Formula, Space group, System, experiment, Method, Remark, Result
Ca-Pt compound Ca4Pt3, "R-3m, No. 166", -, -, r2SCAN+SOC, -, DOS near E_F (about ±0.2 eV) 0.324 states/eV per atom
Cs2AgCl (cesium silver chloride), "Cmcm, No. 63", "(001) surface plane, thickness t = 4.9 Å", -, DFT-PBEsol, -, EA 1.84 eV
Ga3Al5P4As4, "R3m, No. 160", "neutral As vacancy defect (next to 1 Al and 3 Ga), 48-atom supercell, referenced to the pure elements", -, r2SCAN+D3(BJ)-ATM, doubtful: it includes the strain energy of another functional's geometry, formation enthalpy 3.88 eV
MgZnSiO4, "C2/m, No. 12", "neutral Zn-on-Mg antisite (site 1 of 2), 28-atom supercell, referenced to the pure elements", -, DFT-r2SCAN, -, formation enthalpy 3.07 eV
Bi3AsSe3, "P2_1/m, No. 11", "Cl replacing Se (site 1 of 3), 1/12 substitution", -, DFT-PBEsol, "doubtful: the cells may differ in a second way, such as a distortion that only some of them made, so their differences needn't come from the stated change", energy of substitution -0.85 eV
W-Ag compound W5Ag2, "C2/m, No. 12", "(110) surface plane, thickness t = 4.4 Å", -, DFT-r2SCAN, -, theoretical bandgap 0.00 eV
YbHO2, P21/m, -, -, DFT-r2SCAN, -, bulk modulus B_0 132 GPa
C15 LaRh2, Fd-3m, "Pt substituting for Rh, 1 in 16", -, DFT-PBEsol, doubtful, DOS near E_F (about ±0.4 eV) 0.610 states/eV per atom
Sr6ZrO8 (strontium zirconium oxide), "Fm-3m, No. 225", -, -, vdW-DF2, -, elastic tensor component C44 52.95 GPa; Poisson's ratio (Voigt–Reuss–Hill average) 0.232
Cu7Ge (copper germanide), "Fm-3m, No. 225", "Sn replacing Ge, 1/4 substitution", -, DFT-r2SCAN, -, energy of substitution 0.33 eV
LaSc2Zn, P4/mmm, "neutral Zn vacancy, 32-atom cell", -, DFT-r2SCAN, -, average outward displacement of the defect's nearest neighbors -0.048 Å; largest host-atom relaxation distance 0.101 Å
AgAl3As2Te2, P-4m2, -, -, DFT-r2SCAN, -, cell length a 4.140 Å; c lattice constant 12.41 Å
MgTi5, P-6m2, "(11-20) surface, 4.4 Å film", -, DFT-r2SCAN, -, theoretical bandgap 0.00 eV
Ca2Pt3PdSi4 (calcium platinum palladium silicide), "C222, No. 21", "neutral Si interstitial, cell size N_atoms = 30", -, DFT-r2SCAN, -, largest host-atom relaxation distance 2.019 Å
Sr3MgC8 (strontium magnesium carbide), "Cm, No. 8", -, -, PET-OMat-S (machine-learned potential), doubtful: the cell and its end members may not have kept one structure, mixing energy relative to MgC2 and SrC2 in the C2/m structure 39.83 meV atom⁻¹
Ti-Co-Al compound Ti4CoAl3, "Cm, No. 8", "Ir replacing Co, 1/5 substitution", -, vdW-DF-C09, -, DOS near E_F (about ±0.4 eV) 0.958 states/eV per atom
Mo-Pt-Pd compound MoPt3Pd3, "P6_3/m, No. 176", "(0001) surface plane, thickness t = 9.0 Å", -, PET-OMAD-S (machine-learned potential), -, γ_surf 1.85 J m-2
NaCu3ZrTe2S2, "Cmm2, No. 35", -, -, SevenNet-l3i5 (machine-learned potential), -, E_f -0.64 eV atom⁻¹
CdMn2Br6 (cadmium manganese bromide), "P-31m, No. 162", "2D form, 2 monolayers", -, rVV10, -, cleaving energy 0.28 J m-2
gallium antimonide (GaSb), "I-4m2, No. 119", -, "GaSb (zincblende, F-43m): formation enthalpy -44 kJ/mol (298 K)", r2SCAN+rVV10, doubtful: it includes the strain energy of another functional's geometry, E_f 0.06 eV atom⁻¹
Co-Pt compound Co2Pt, -, "(001)-oriented film, with a thickness of about 11 Å", -, DFT (LDA), -, workfunction 5.44 eV
In2GaAlSb4 (indium gallium aluminum antimonide), "P-4m2, No. 115", "Cd replacing In (site 2 of 3), 1/8 substitution", -, TM, doubtful: it includes the strain energy of another functional's geometry, energy of substitution 0.57 eV
Y2Sc3InN6 (yttrium scandium indium nitride), "Pmm2, No. 25", -, -, SCAN0, -, theoretical maximum gap around the Fermi energy 2.483 eV; theoretical occupied-unoccupied gap 2.483 eV
Rh4Sn3As (rhodium tin arsenide), "Pm, No. 6", "Pd replacing Rh (next to 1 As, 2 Rh and 5 Sn), 1/16 substitution", -, AM05, doubtful: it includes the strain energy of another functional's geometry, energy of substitution -0.31 eV